We ran DFT (r2SCAN) on Cr at the Σ11 (113)[1-10] symmetric tilt grain boundary in fcc Rh (one solute atom per 0.84 nm²) (remark: not checked against measurements) and found that its free-surface segregation energy from a substitutional site in bulk Rh (negative if bound) (solute at its most stable site on either fracture surface) is -0.12 eV.
When the hydrogen–vacancy complex (H<sub>i</sub>–V<sub>Si</sub>) in α-quartz SiO<sub>2</sub> (P3<sub>2</sub>21) (in its lowest form at each charge) is calculated with HSEsol (remark: the supercell may bias an open shell's anisotropy; depends on the cell's size; not checked against measurements), the lowest principal value of the elastic dipole (positive if it expands the crystal) (charge 0) is -22.1 eV, the middle principal value of the elastic dipole (positive if it expands the crystal) (charge 0) is 5.6 eV and the highest principal value of the elastic dipole (positive if it expands the crystal) (charge 0) is 12.4 eV.
When the reaction Zn* + 2 Cl* + HI(g) → Zn vacancy + ZnClI(g) + HCl(g) at a top Zn atom (originally bonded to 4 Cl) on δ-ZnCl2(100) (1.82 nm² cell) is calculated with ωB97M-V//r2SCAN+rVV10 (remark: r2SCAN+rVV10 missed its lab check on which materials etch), the overall reaction energy per atom removed is 2.26 eV.
We ran DD-PBE0 on HSE06 geometries on the silicon–germanium complex (Si<sub>Zr</sub>–Ge<sub>Zr</sub>) in baddeleyite (ZrO<sub>2</sub>) (charge +1, spin 1/2, about C1 symmetry, nucleus: Ge with 5 O at 1.80 to 1.93 Å, part of the defect, 4.77 Å from the atom with the most spin) and found that its quadrupole coupling eQVzz/h of ⁷³Ge is -22.7 MHz and its net spin on the atom (in its Voronoi cell) is 0.000 electrons.